First-principles data

According to rev-vdW-DF2, As$_2$SiWO$_8$ [Pm] (in the unit cell of Sb$_2$SiWO$_8$) has a theoretical bandgap of 2.0 eV.
According to HSE03, BiPS4 [I-4] has a theoretical bandgap of 1.4 eV.
According to DFT (PBE), GeSi$_3$ [P$\bar{4}$m2] has a theoretical bandgap of 0.4 eV.
At the hybrid DFT (HSE06) level, a free-standing 2D crystal of LiBiBr$_4$ (in-plane strain: +1%, biaxial) shows a theoretical bandgap of 3.3 eV.
According to hybrid DFT (HSE06), LuScTa$_2$O$_8$ [Cm] has a theoretical bandgap of 5.3 eV.
At the DFT (PBE) level, Sc$_2$InAlN$_4$ [P3m1] shows a theoretical bandgap of 1.6 eV.
According to MS2, MoZrSe$_4$ [P$\bar{6}$m2] (+2% (0001) biaxial strain) has a theoretical bandgap of 0.0 eV.
According to GW (G0W0@PBEsol), TiO$_2$ (anatase) (uniaxial [001] strain of -1.5%) has a theoretical bandgap of 3.5 eV. When unstrained TiO2 (anatase, I41/amd) is measured, the band gap is 3.2 eV.
According to HSE06@PBE, MgZnO2 [R-3m] (-3% uniaxial strain along [0001]) has a theoretical bandgap of 4.6 eV. Experimentally, Mg0.5Zn0.5O (alloy) has a band gap of 4.5 eV (film).
According to WC, Mo$_2$SeTe$_3$ [P$\bar{6}$m2] (-3% (0001) biaxial strain) (remark: doubtful: the gap is so narrow that the bands may be crossed or inverted) has a theoretical bandgap of 0.1 eV.
According to HSE03, 4H-SiC [P6$_3$mc] (under uniaxial strain of +2% in the [11$\bar{2}$0] direction, other dimensions fixed) has a theoretical bandgap of 2.8 eV. Measurements on unstrained SiC (4H, P63mc) find a band gap of 3.26 eV (below 5 K).
At the WC level, Rb2HgBiF6 [Fm-3m] shows a theoretical bandgap of 0.0 eV.
According to DFT (PBE), Ge3Si2C [Imm2] (at 10 GPa) has a theoretical bandgap of 0.0 eV.
According to DFT (PBEsol), SMoO6 [P4/mbm] (remark: doubtful: the gap is so narrow that the bands may be crossed or inverted) has a theoretical bandgap of 0.0 eV.
At the PBE0 level, ZnSnSi$_2$O$_7$ [C2] shows a theoretical bandgap of 5.5 eV.
According to DFT (r2SCAN), HgBe$_7$Te$_8$ [Pm] has a theoretical bandgap of 1.4 eV.